Simulation summary

Q: What does DFT (PBEsol) give for Ca2SbN3 (No. 15)?
A: The E_form is -0.60 eV/atom.

Q: What does r2SCAN meta-GGA give for intermetallic NbRuMo2 (No. 123)?
A: The mass density is 10.24 g cm⁻³, the average nearest-neighbour interatomic distance is 2.729 angstrom, the a is 4.472 angstrom, the c-axis length is 3.128 angstrom and the ⟨d⟩ from the Ru site to its 8 NNs is 2.729 angstrom.